formula; space group; system; theory; remark; result
bare Ru(0001) surface; -; trihydrido(trimethylamine)aluminium adsorbed, A = 1.01 nm² per cell; transition-state theory on optB88-vdW//r2SCAN+rVV10; not checked against measurements; "Arrhenius activation energy of molecular desorption at 250 °C 3.79 eV; base-10 logarithm of the rate constant for desorption of the intact molecule in s⁻¹ at 150 °C -27.6; base-10 logarithm of the rate constant for desorption of the intact molecule in s⁻¹ at 250 °C -19.0; base-10 logarithm of the rate constant for desorption of the intact molecule in s⁻¹ at 350 °C -13.1; base-10 logarithm of the rate constant for desorption of the intact molecule in s⁻¹ at 450 °C -8.9"
TaRuP; Pnma, orthorhombic; r2SCAN-relaxed structure, b < a < c; r2SCAN+SOC; -; "(ρ₀λ)_a, constant mean free path 36.8 ×10⁻¹⁶ Ω m²; resistivity–mean free path product for transport along b, constant-λ approximation 34.4 ×10⁻¹⁶ Ω m²; resistivity–mean free path product for transport along c, constant-λ approximation 69.2 ×10⁻¹⁶ Ω m²; product of bulk resistivity and electron mean free path ρ_0λ (constant λ, conductivity averaged over directions) 42.4 ×10⁻¹⁶ Ω m²"
TiN(100) surface carrying 1.4 adsorbed oxygen atoms per nm², with no adsorbates beforehand; -; reaction 1/2 O2(g) → O(surface), surface area of 0.71 nm² per cell; r2SCAN+rVV10; "not checked against measurements; a rebuilt layer, which a real surface needn't reach"; avg. reaction energy, zero to current coverage -3.27 eV
beta-silicon nitride; -; oxygen interstitial defect paired with substitutional magnesium on the silicon site, charge state -2; r2SCAN meta-GGA; -; "N Bader charge averaged over 2 atoms located 3.4 Å from the center of the defect -2.31 e; Bader partial charge q on one silicon atom lying 3.6 Å from the defect center 3.08 e; Bader partial charge q on one silicon atom lying 3.8 Å from the defect center 3.08 e; Bader partial charge q on one nitrogen atom lying 3.9 Å from the defect center -2.31 e"
the gas-phase dissociation C2H5I → CH2I + CH3; -; parent molecule: iodoethane; PBE0-D3(BJ)//ωB97X-D3(BJ); not checked against measurements; BDE at 0 K 3.72 eV
wz-Al₀.₆₇Sc₀.₃₃N:Ca,Ti with 4.17% Ca and 4.17% Ti as percentages of all cation sites; -; relaxed lattice parameters and positions (zero stress), one Al₂₈Sc₁₆Ti₂Ca₂N₄₈ SQS, no configurational averaging; r2SCAN+rVV10; -; stiffened longitudinal acoustic velocity along c 8.51 km/s
a-InGaZnO₄ (cooling rate 270 K/ps); -; "O atom (bonded to 1 Ga and 2 Zn; 3.10 Å from the defect) at an O vacancy holding one H (charge +1; as H on metal; the missing O was bonded to 2 In and 2 Zn; nearest metals Zn at 2.0 Å, Zn at 2.0 Å, In at 2.1 Å, Zn at 3.2 Å and Ga at 3.3 Å)"; HSE06 on r2SCAN geometries; "such values missed their lab check; a learned potential made the glass; includes a lasting rearrangement of the glass"; electric quadrupole coupling constant C_Q of the O-17 nucleus 5.84 MHz
the reaction SiH2Cl2* → SiH2Cl* + Cl* on Si-terminated C54-TiSi2(111) precovered with 8.8 Br per nm²; -; 1.36 nm² cell; harmonic transition-state theory on rev-vdW-DF2; "this method missed its lab check on clean surfaces' barriers; the surface itself rearranges; the layer rearranges into a lower form than its reference; the layer has a lower arrangement that the search missed; counts from the reactant's rearranged layer; the top may be too high, as its layer is in a higher form than the reactant's; the search may have missed a lower arrangement of the layer; may include a further rebuilding of the surface; the layer is metastable; only an estimate, as no saddle converged"; "log10 of the rate constant of the forward reaction in s⁻¹ at 200 °C -18.6; log10 of the rate constant of the forward reaction in s⁻¹ at 300 °C -13.4; log10 of the rate constant of the forward reaction in s⁻¹ at 400 °C -9.7"
elementary step CH₃NHC* → CH₃NC* + H* at the Al/Co-terminated (110) surface of CoAl; -; -; harmonic transition-state theory on r2SCAN+rVV10//rev-vdW-DF2; "the same calculation in rev-vdW-DF2 missed its lab check on barriers; the slab's lower magnetic state isn't used"; "log10 of the rate constant of the forward reaction in s⁻¹ at 200 °C 0.3; log10 of the rate constant of the forward reaction in s⁻¹ at 300 °C 2.5; log10 of the rate constant of the forward reaction in s⁻¹ at 400 °C 4.1; log10 k_b (s⁻¹ per site, unit coverages) at 300 °C -0.9"
2L MoSe₂ (parallel, AbA/AbA); -; out-of-plane pressure of 0.5 GPa, stacking labeled bottom to top, anions in uppercase; r2SCAN+rVV10; not checked against measurements; "stacking energy (enthalpy) relative to AbA BcB 89.41 meV per unit cell; interlayer distance between facing atomic planes 3.773 Å"
gaseous Mo(NH2); -; name: amidomolybdenum; binary-encounter-Bethe (BEB) theory on Hartree-Fock orbitals with an ωB97M-V threshold; "not checked against measurements; Hartree-Fock's electronic state may differ from DFT's; a structure keeps a stray imaginary mode"; "total electron ionization (EI) cross-section maximum 8.88 Å²; electron energy at the ionization cross section maximum 65 eV"
methylated amorphous SiO₂ with 2.8 Si-CH₃/nm² and 1.4 OH/nm² (model of SiOCH); -; "reaction O-H* + Ru(cymene)(chd) → O-Ru(chd)(cymene·H)* (Ru(cymene)(chd) = (1,3-cyclohexadiene)(p-cymene)ruthenium) at a full inhibitor layer of bis(dimethylamino)dimethylsilane (bound by SiMe2(NMe2)2 + H* → SiC4H12N* + C2H7N; 0.7 per nm²), cell footprint 1.45 nm², gas pressure set to 10 Pa"; transition-state theory on rev-vdW-DF2//r2SCAN+rVV10; "not checked against measurements; an unconfirmed saddle; one patch of a glass that a learned potential made; the slab may have a lower form; with estimated vibrations"; log10 of the rate constant from the adsorbed state in s⁻¹ at 250 °C -5.6
gas-phase dissociative ionization e⁻ + Si(allyl)Me3 → Si(allyl)Me2⁺ + CH3 + 2 e⁻; -; -; r2SCAN-D4//ωB97X-D3(BJ); not checked against measurements; thermochemical threshold E_th(0 K) 9.50 eV
amorphous In-Ga-Zn-O (In:Ga:Zn = 2:3:1); -; "In atom (bonded to 6 O; to 5 O without the defect; 3.58 Å from the defect) at an O vacancy holding two H (charge 0; as two H on metals; the missing O was bonded to 2 In, 1 Ga and 1 Zn; nearest metals In at 1.8 Å, Ga at 2.1 Å, Zn at 2.4 Å, In at 2.4 Å and In at 3.4 Å)"; HSE06 on r2SCAN geometries; "such values missed their lab check, which had only other elements; a learned potential made the glass"; quadrupole coupling constant C_Q of ¹¹⁵In 315 MHz
Si_2O≡Si dangling bond near the interface in Si(001)/SiO₂/HfO₂; -; 0.6 Å into the Si from interface 1, the upper (001) face of Si against SiO2, total charge 0, reaction: Si• + H2O → Si-OH + H; HSE06 hybrid DFT; "one path at one site in one model; the released atom ends up bonded, not free; an end point may not be fully relaxed; the path dips below its end; not checked against measurements"; final-state energy relative to the isolated neutral dangling bond and gas-phase H₂O -0.03 eV
gas-phase dissociative ionization e⁻ + AlH2(NHMe) → AlH2⁺ + NHMe + 2 e⁻; -; -; B2GP-PLYP-D3(BJ)//ωB97X-D3(BJ); not checked against measurements; thermochemical threshold E_th(0 K) 11.39 eV
gaseous Mg(OEt); -; name: ethoxomagnesium; CCSD(T)//ωB97X-D3(BJ); not checked against measurements; "vertical ionization potential 7.38 eV; adiabatic ionisation energy 7.29 eV; vertical electron affinity 1.15 eV; adiabatic electron affinity E_ea 1.24 eV; first VDE of the corresponding monoanion 1.30 eV"
perovskite CaTiO3 with 4 Sn for Ti in 8 formula units; -; one quasi-random cell, stress-free; r2SCAN+rVV10; not checked against measurements; ΔE vs. 0.5 CaTiO₃ (perovskite) + 0.5 CaSnO₃ (perovskite) 47.3 meV per formula unit
gas-phase reaction Si(CH3)3(OCH3) + cyclo[NHSiH2NHSiH2] → Si(CH3)3(cyclo[NSiH2NHSiH2]) + CH3OH; -; "second reactant: a molecular model of a silazane ring of two Si; surface modeled: silicon nitride"; PBE0-D3(BJ)//ωB97X-D3(BJ); "not checked against measurements; a structure keeps a stray imaginary mode"; enthalpy of the singlet transition state relative to the separated reactants at 298 K 133.5 kJ mol⁻¹
the gas-phase dissociative electron attachment e⁻ + RuCl3(OH) → RuCl3 + OH⁻; -; -; ωB97M-V//ωB97X-D3(BJ); not checked against measurements; thermochemical threshold E_th(0 K) 0.88 eV
Si2N2O; Cmc21; B on Si's site next to O on N's site, charge 0, atom: B with 1 O at 1.38 Å and 2 N at 1.47 to 1.50 Å, part of the defect; HSE06 ΔSCF on r2SCAN geometries; such values missed their lab check, which had only other elements; B 1s core-level binding energy shift relative to substitutional B on the Si site in charge state -1 1.21 eV
gas-phase reaction Ti(OSiMe3)4 → Ti(OSiMe3)3 + OSiMe3; -; -; PBE0-D3(BJ); not checked against measurements; "bond dissociation enthalpy at 298 K 479.8 kJ mol⁻¹; ΔrS(298 K, 1 bar) 243 J/(mol K)"
SiOF⁻ + Br dissociation channel of electron attachment to an isolated SiOFBr molecule; -; -; B2GP-PLYP-D3(BJ)//ωB97X-D3(BJ); not checked against measurements; thermochemical threshold E_th(0 K) 0.77 eV
Pca2_1 HfO₂ (111) slab in vacuum (5 cation layers); -; polar axis along c, each face with 1 extra O in peroxide form per 45 Å² surface cell; LDA on r2SCAN+rVV10 geometries; "not checked against measurements; includes the effect of the field from its faces' net charge"; "slab energy in excess of the bulk crystal and free O₂ at 0 K, divided by the total area of both surfaces 1.588 J/m²; formation energy relative to monoclinic P21/c bulk and gas-phase O₂ at 0 K 493.8 meV per cation; adsorption energy per O atom as peroxide, relative to the bare film and O₂ (negative if favorable) -0.227 eV"
bare W(110) surface; -; reaction phenol → C6H5O* + H* (by C-H scission), cell footprint 1.13 nm², gas pressure set to 10 Pa; transition-state theory on optB88-vdW//r2SCAN+rVV10; "r2SCAN+rVV10 missed its lab check on sticking probabilities; with estimated vibrations"; log10 of the rate constant from the adsorbed state in s⁻¹ at 250 °C 5.5
polar orthorhombic (Pca21) ZrO2 with Al on 6.25% of the cation sites and compensating vacancies on 1.56% of the O sites; -; stress-free, one quasi-random Zr30Al2O63 cell, single domain, axis 1 the long one and 3 along the polarization as counted from fluorite; DFT-LDA; not checked against measurements; "stiffness coefficient C44 65 GPa; stiffness coefficient C55 43 GPa; stiffness coefficient C66 99 GPa"
gas-phase reaction ScCl3(AsH3) → ScCl3 + AsH3; -; -; CCSD(T)//PBE0-D3(BJ); not checked against measurements; bond dissociation enthalpy at 298 K 80.9 kJ mol⁻¹
CH₃Cl adspecies on the Al termination of Al₃Ti(110); -; -; r2SCAN+rVV10//rev-vdW-DF2; the same calculation in rev-vdW-DF2 missed its lab check; "energy of adsorption (negative = exothermic) -0.33 eV; E_form (ref. CH₄(g), HCl(g), H₂(g)) 0.62 eV"
a-Ta₂O₅ (4.7 OH/nm²); -; "reaction [C4H9O3P]H* + Ru(EtCp)2 → [C4H9O3P]Ru(EtCp)* + EtCpH (Ru(EtCp)2 = bis(ethylcyclopentadienyl)ruthenium) at a full inhibitor layer of butylphosphonic acid (bound by BuPO3H2 + OH* → PC4H10O3* + H2O; 4.7 per nm²), less one molecule per cell,, A = 1.27 nm² per cell"; rev-vdW-DF2//r2SCAN+rVV10; "not checked against measurements; one patch of a glass that a learned potential made; the reference layer relaxed to a lower form; the slab has a lower form"; reaction energy before product desorption, relative to the separated reactants 0.41 eV
gas-phase reaction BH2(OMe) → BH + MeOH; -; -; ωB97M-V//PBE0-D3(BJ); not checked against measurements; "ΔrH(298 K) 499.4 kJ mol⁻¹; reaction free energy at 298 K and 1 bar 457 kJ mol⁻¹; reaction free energy at 500 K and 1 bar 427 kJ mol⁻¹; reaction free energy at 700 K and 1 bar 398 kJ mol⁻¹"
amorphous Ga-Zn oxide (Ga:Zn = 1:2); -; "O atom (neighbours Zn at 1.89 Å (which has 3 O), Zn at 2.01 Å (4 O), Zn at 2.07 Å (4 O), Ga at 2.08 Å (4 O); 2.62 Å from the defect) at an O vacancy (charge +1; the missing O was bonded to 1 Ga and 3 Zn; nearest metals Ga at 1.9 Å, Zn at 2.2 Å, Zn at 2.3 Å, Zn at 2.5 Å and Zn at 3.5 Å)"; LAK on r2SCAN geometries; "not checked against measurements; a learned potential made the glass; it may ionize in a larger cell; this form is never the stable one in HSE06"; "¹⁷O a_iso -115 MHz; ¹⁷O hyperfine principal value (smallest in magnitude) -106 MHz; oxygen-17 principal hyperfine parameter A of intermediate magnitude -106 MHz; ¹⁷O hyperfine coupling A_zz (largest-magnitude principal value) -131 MHz"
CH3C(CH)CH adsorbed on Si-terminated hexagonal MoSi2(10-11); -; -; rev-vdW-DF2; this method missed its lab check; formation energy with CH₄(g) and H₂(g) as reference states 2.70 eV